First-principles data

When a surface Ru atom (bonded to 6 Al and 4 Ru, and to Cl of the adsorbate; level with the adsorbate-free surface's top heavy atom; one of 4 alike) beside reacted SiMeCl3 (split into CH3Si (on Al and Ru) and 3 × Cl (on Al and Ru)) on pristine RuAl(110) (adsorbed at a surface density of 1.00 × 10¹⁴ per cm²) is calculated with r²SCAN on r²SCAN+rVV10 geometries (remark: other products may be lower), the Bader charge of Ru (ground state) is -1.59 e, the Bader charge of Ru (with the core hole, counting its charge) is -1.46 e and the range of the initial-state Ru 3d5/2 shifts over the like atoms (highest less lowest) is 0.10 eV. When a Ru atom (in C8H10O2Ru; bonded to 6 C, and to W of the surface) of the adsorbed product of the step Ru(dmbd)(CO)3 → Ru(dmbd)(CO)2* + CO* (dmbd = 2,3-dimethylbutadiene) on W(110) (clean surface) (adsorbed at a surface density of 0.88 × 10¹⁴ per cm²) is calculated with r²SCAN on r²SCAN+rVV10 geometries (remark: the product may have lower forms), the Bader charge of Ru (ground state) is 0.43 e, the Bader charge of Ru (with the core hole, counting its charge) is 0.07 e and the adsorbate's gain of Bader electrons with the core hole (which overstates the charge transfer) is 0.98. When a surface Ru atom (bonded to 9 Ru, and to Ga of the adsorbate; level with the adsorbate-free surface's top heavy atom; one of 3 alike) beside the adsorbed product of the step GaMe3 → GaMe2* + Me* on Ru(0001) (clean surface) (adsorbed at a surface density of 0.99 × 10¹⁴ per cm²) is calculated with r²SCAN on r²SCAN+rVV10 geometries (remark: the product may have lower forms), the Bader charge of Ru (ground state) is -0.10 e, the Bader charge of Ru (with the core hole, counting its charge) is -0.36 e and the range of the initial-state Ru 3d5/2 shifts over the like atoms (highest less lowest) is 0.06 eV. When substitutional ruthenium on an zirconium site in a-Zr41Si11N48 (sample mean, one value per site) is calculated with r2SCAN (remark: a learned potential made the glass), the Bader charge of Ru is 0.56 e, the Bader volume of Ru is 16.6 Å³, the magnetic moment of Ru is 0.1 μB and the distance from Ru to its nearest atom is 2.11 Å. We ran r2SCAN on interstitial Ru in amorphous MgSiO3 (charge state 0, averaged over cells) (remark: a learned potential made the glass) and found that its Bader charge of Ru (at the start of migration) is 0.10 e, its net spin moment (at the start of migration) is 2 μB, its distance from Ru to its nearest atom (at the start of migration) is 2.02 Å and its strain energy of the glass (at the start of migration) is 2.94 eV. We ran r2SCAN on ruthenium interstitial in hydrogenated silicon nitride glass (SiN:H), 20 at.% hydrogen (charge state +2, ground-state site in each structural model, averaged over models) (remark: the glass is a bond-switching model) and found that its Bader charge of Ru is 0.65 e and its net spin moment is 0 μB. When Ru single atom on pristine 1T-phase TiS2 monolayer, free-standing (adsorbed state, relaxed) is calculated with r²SCAN+rVV10, the Bader charge of Ru is 0.35 e, the Hirshfeld moment of Ru is 1.40 μB, the net spin moment is 2 μB, the shortest Ru-S distance is 2.25 Å and the shortest Ru-Ti distance is 2.77 Å. When a ruthenium dopant on a titanium site (RuTi) in tetragonal TiTaN2 in #141 (ordered alloy) is calculated with r2SCAN, the Bader charge of Ru is 0.13 e, the magnetic moment of Ru is 0.0 μB, the relaxation volume is 5.7 Å³, the shortest Ru-N distance is 1.93 Å and the shortest Ru-Ti distance is 2.50 Å. When a ruthenium dopant on a silicon site (RuSi) in hexagonal Ti3SiC2 in #194 is calculated with r2SCAN, the Bader charge of Ru is -1.19 e, the magnetic moment of Ru is 0.0 μB, the relaxation volume is 6.2 Å³, the shortest Ru-Si distance is 2.71 Å and the shortest Ru-Ti distance is 2.76 Å. When ruthenium diffusing interstitially in cubic TiC in #225 is calculated with r2SCAN, the Bader charge of Ru (at the transition state) is 0.18 e, the magnetic moment of Ru (at the transition state) is 0.0 μB, the relaxation volume (at the transition state) is 25.1 Å³, the shortest Ru-C distance (at the transition state) is 1.82 Å and the shortest Ru-Ti distance (at the transition state) is 2.10 Å. When interstitial Ru in amorphous Ta2O5 (charge state 0, ground-state site in each structural model, averaged over models) is calculated with r2SCAN (remark: a learned potential made the glass), the Bader charge of Ru is 0.61 e and the net spin moment is 0 μB. When interstitial Ru in amorphous HfAl2O5 (charge state 0, averaged over cells) is calculated with r2SCAN (remark: a learned potential made the glass), the Bader charge of Ru (at the start of migration) is 0.24 e, the net spin moment (at the start of migration) is 0 μB, the distance from Ru to its nearest atom (at the start of migration) is 2.01 Å and the strain energy of the glass (at the start of migration) is 2.71 eV. When substitutional ruthenium on an niobium site in a-NbN (sample mean, one value per site) is calculated with r2SCAN (remark: a learned potential made the glass), the Bader charge of Ru is 0.20 e, the Bader volume of Ru is 15.8 Å³, the magnetic moment of Ru is 0.0 μB and the distance from Ru to its nearest atom is 2.04 Å. When a Ru atom (in C10H8Ru; bonded to 10 C, and to 2 Ir of the surface) of reacted RuCp2 (split into C10H8Ru (on Ir) and 2 × H (on Ir)) on bare Ir(111) (coverage 0.98 per nm²) is calculated with r²SCAN on r²SCAN+rVV10 geometries (remark: other products may be lower), the Bader charge of Ru (ground state) is 0.64 e, the Bader charge of Ru (with the core hole, counting its charge) is 0.35 e and the adsorbate's gain of Bader electrons with the core hole (which overstates the charge transfer) is 0.87. We ran r2SCAN on interstitial Ru in amorphous Al2SiO5 (charge state 0, ground-state site in each structural model, averaged over models) (remark: a learned potential made the glass) and found that its Bader charge of Ru is 0.14 e and its net spin moment is 0 μB. When Ru (single atom) / free-standing 1L h-BN with divacancy (adsorbed state, relaxed) is calculated with r²SCAN+rVV10, the Bader charge of Ru is 0.49 e, the Hirshfeld moment of Ru is 0.01 μB, the net spin moment is 0 μB, the shortest Ru-N distance is 1.98 Å and the shortest Ru-B distance is 2.15 Å.